Task: estimate the HSE06 on r2SCAN geometries result for a Zn atom (bonded to 4 O; 3.42 Å from the defect) at an O vacancy (charge 0; the missing O was bonded to 1 In, 2 Ga and 1 Zn; nearest metals Ga at 1.7 Å, Zn at 1.8 Å, In at 2.4 Å, Ga at 2.5 Å and Ga at 3.4 Å) in low-density a-InGaZnO4 model with ρ = 5.53 g·cm⁻³ (remark: such values missed their lab check; a learned potential made the glass).
Answer: electric quadrupole interaction constant C_Q(⁶⁷Zn) 29.9 MHz